Calculated properties

Task: estimate the r2SCAN+rVV10 shifted to the HSE06 gap result for V3O7(OH) (P21/m).
Answer: refractive index n (λ → ∞) 2.27, high-frequency dielectric constant 5.13, real refractive index (589 nm) 2.37, Δn (long-wavelength limit) 0.204, birefringence Δn at 589 nm 0.241 and Abbe's number 15

Task: estimate the r2SCAN+rVV10 shifted to the HSE06 gap result for RbCuThTe3 (Cmcm).
Answer: refractive index n (λ → ∞) 2.67, high-frequency dielectric constant 7.16, real refractive index (589 nm) 3.08, Δn (long-wavelength limit) 0.272, birefringence Δn at 589 nm 0.375 and threshold energy for direct absorption of 1 per micrometer 2.16 eV